First-principles data

## dehydrated a-SiO2 surface carrying free OH groups (1.4 per nm²) alongside strained, exposed Si atoms, surface O atom (bonded to Si, and to Al of the adsorbate; 0.5 Å below the adsorbate-free surface's top heavy atom) beside the adsorbed product of the step O-H* + AlMe3 → O-AlMe2* + CH4, coverage 0.69 × 10¹⁴ cm⁻²
PBEsol ΔSCF on r2SCAN+rVV10 geometries results
remark: its lab check passed, but had no case like this; one small patch, and a learned potential made the glass; the surface is metastable, as it has a lower form; the product may have lower forms
core-level O 1s binding energy (from the vacuum level of the adsorbate-free surface, calibrated to one measured line): 536.67 eV
core-level O 1s binding-energy shift (relative to the substrate's own line): -1.51 eV